compound, space group, theory, result
Cs₂Hg₂MnCl₄, I4/mmm, r²SCAN+rVV10, magnetic moment 0.00 μB per atom
LaRuZn₂, Pnma, DFT-r2SCAN, "mean ε2 over 800–2500 nm (interband only, no Drude term) 27"
TmPdSn, Pnma, DFT-r2SCAN, PDOS(EF) of thulium 5d orbitals per eV per atom of Tm 0.50; PDOS(EF) of palladium 4d orbitals per eV per atom of Pd 0.19; PDOS(EF) of tin 5s orbitals per eV per atom of Sn 0.020; PDOS(EF) of tin 5p orbitals per eV per atom of Sn 0.38
spinel CdCr2Se4, Fd-3m, DFT-r2SCAN, m*_DOS (electrons) 1.0 m0; conduction-band effective DOS at 300 K 2.6e+19 cm^-3; energy separation to the next conduction band of the same spin 0.00 eV; spin splitting between the conduction band edges 0.09 eV; effective mass of holes 2.3 m0; hole density-of-states effective mass 3.7 m0
InSn₂Sb, I-42d, r²SCAN+rVV10, bulk elastic modulus 42 GPa
CoSb2F12, P-1, r²SCAN+U+rVV10, occupation n_2p per F atom 5.6; F 2p-band center vs. VBM (occupied states) -3.27 eV
Ti2Pt2In, P42/mnm, DFT-r2SCAN, interband part of Im ε(ω) at a photon energy of 3 eV 15; interband part of Im ε(ω) at a photon energy of 5 eV 10
Ni₃GaGe₃, R-3, DFT-r2SCAN, CIELAB lightness L* 78; CIE 1976 a* coordinate -1; colour coordinate b* 1; CIELAB chroma C* 1
C₄₅H₂₇EuO₆, P1, r²SCAN+rVV10, occupation n_5d per Eu atom 1.0; occupied Eu 5d band center relative to the Fermi level -5.08 eV; occupation n_4f per Eu atom 6.4; occupied Eu 4f band center relative to the Fermi level -1.02 eV; occupation n_1s per H atom 0.7; occupied H 1s band center relative to the Fermi level -6.30 eV
TiCrAs, P-62m, DFT-r2SCAN, interband part of Im ε(ω) at a photon energy of 0.5 eV 39; interband part of Im ε(ω) at a photon energy of 0.75 eV 34; interband part of Im ε(ω) at a photon energy of 1 eV 29; interband part of Im ε(ω) at a photon energy of 1.25 eV 25; interband part of Im ε(ω) at a photon energy of 1.5 eV 24; interband part of Im ε(ω) at a photon energy of 2 eV 26
Sc2Sn3Bi, I41/amd, DFT-r2SCAN, PDOS(EF) of scandium 3d orbitals per eV per atom of Sc 0.56; PDOS(EF) of tin 5s orbitals per eV per atom of Sn 0.042; PDOS(EF) of tin 5p orbitals per eV per atom of Sn 0.26; PDOS(EF) of bismuth 6s orbitals per eV per atom of Bi 0.046; PDOS(EF) of bismuth 6p orbitals per eV per atom of Bi 0.24
burnt lime, P6₃/mmc, r²SCAN with spin–orbit coupling, spin splitting ΔEVB 0.00 meV; spin-splitting coefficient αVB 0.00 eV Å; energy separation of the spin-split conduction bands 0.00 meV; conduction-band spin-splitting constant α 0.00 eV Å